{"compound": "YCr4Cu3O12", "space_group": "No. 204", "method": "SevenNet-l3i5 (machine-learned potential)", "shear modulus (VRH average) [GPa]": 75.91, "aggregate Young's modulus Y (VRH) [GPa]": 201.5, "single-crystal elastic constant C11 [GPa]": 295.2, "single-crystal elastic constant C12 [GPa]": 144.1, "single-crystal elastic constant C44 [GPa]": 76.14, "Voigt-Reuss-Hill Poisson ratio ν_VRH": 0.327}